DFT results

With r²SCAN, we obtain for Ni at the Σ11 (113)[1-10] symmetric tilt grain boundary of fcc Cu (segregation site: most open Cu, boundary area per solute atom = 0.85 nm²) (remark: this method missed its lab check) a solute binding energy relative to a substitutional site in bulk Cu, negative if bound of 0.10 eV.